Q: What does r2SCAN on HSE06 geometries give for a sulfur dopant on a nitrogen site adjacent to a vacant nitrogen site in aluminum nitride (charge -1, spin 1/2, about C1 symmetry, nucleus: Al with 2 N at 1.97 to 2.00 Å, 1 S at 2.33 Å and 1 Al at 2.45 Å, 2.81 Å from the atom with the most spin) (remark: the isotropic part lacks core polarization)?
A: The isotropic ²⁷Al hyperfine coupling a is -40.4 MHz and the axial ²⁷Al hyperfine coupling b (A∥ = a + 2b) is 12.4 MHz.